According to r2SCAN+rVV10, SrBiSe3 [C2/m] has a cell volume per atom of 32.0 Å³ per atom.

At the r²SCAN level, CoRh3As4 [Pm] shows a cell volume per atom of 15.1 Å³ per atom.